Computed values

CoSi2(111) (bare, Si-Co-Si termination), surface Si atom (bonded to 3 Co and 3 Si, and to N of the adsorbate; 0.1 Å below the adsorbate-free surface's top heavy atom) beside intact adsorbed N2H4, surface coverage 0.91 nm⁻²
functional: r2SCAN+rVV10
minimum Si–Co bond length: 2.27 Å
largest bond length d(Si–Co): 2.28 Å
d_min(Si–Si): 2.55 Å
largest bond length d(Si–Si): 2.57 Å
distance from surface Si to the bonded N atom of the adsorbate: 1.93 Å